Calculated properties

Task: estimate the PBE0@PBE result for a 2D sheet of Ge1 Sb2 Se1 Te3 (+1.2% in-plane uniaxial strain perpendicular to the shortest lattice vector) (remark: doubtful).
Answer: ionization potential (IP) 6.15 eV

Task: estimate the PBE result for a 2D sheet of ordered MoSe0.5Te1.5 (+1% uniaxial strain along the shortest lattice vector, other dimensions fixed) (remark: doubtful).
Answer: ionization potential (IP) 5.13 eV

Q: What does PBE give for a 2D sheet of C2 Nb1 Sb1 (-2.4% in-plane uniaxial strain perpendicular to the shortest lattice vector) (remark: doubtful)?
A: The ionization potential (IP) is 5.86 eV.

Task: estimate the PBEsol result for a 2D sheet of O1 Sn1 (+2.4% in-plane uniaxial strain perpendicular to the shortest lattice vector).
Answer: ionization potential (IP) 5.47 eV

Task: estimate the HSE06 result for a 2D sheet of S2 Zr1 (uniaxial strain of +0.75% parallel to the shortest primitive vector).
Answer: ionization potential (IP) 6.96 eV

Task: estimate the r²SCAN result for a sheet of WSeTe (remark: doubtful).
Answer: ionization potential (IP) 5.47 eV

Task: estimate the PBE result for a sheet of SnO2.
Answer: ionization potential (IP) 8.29 eV

Q: What does HSE06 give for a 2D sheet of Pt1 Se6 Zr2 (lattice parameters set to HfZr2Se6 values)?
A: The ionization potential (IP) is 5.98 eV.

Q: What does PBE give for a 2D sheet of Bi1 Sb5 Te9 (-1% in-plane uniaxial strain perpendicular to the shortest lattice vector)?
A: The ionization potential (IP) is 5.05 eV.

Q: What does PBE0@PBE give for a 2D sheet of Sb2 Se3?
A: The ionization potential (IP) is 5.71 eV.

Q: What does r²SCAN give for a 2D sheet of S4 Sn1 Zr1 (lattice parameters set to ZrSnSe4 values)?
A: The ionization potential (IP) is 7.04 eV.

Task: estimate the HSE03 result for a sheet of CoIrCl6 (+0.75% biaxial strain in its plane).
Answer: ionization potential (IP) 7.32 eV